DFT results

Crystal & System & Method & Remark & net number of Ru atoms deposited per unit area per cycle at 100 °C [atoms/nm²] \\
\hline
thermal ALD of Ru on Ru(0001) from RuF5, then CH3CH2I, then H2 & doses: 10 Pa for 2 s then 100 Pa for 10 s then 100 Pa for 10 s, with 5 s purges & a mean-field microkinetic model on rev-vdW-DF2 (worse than guessing on published processes) & this model missed its lab check; by-products leave only because the model's crowding weakens their binding; self-limited growth; the outcome rests on a by-product's vapour pressure, which is very unsure & 0.88 \\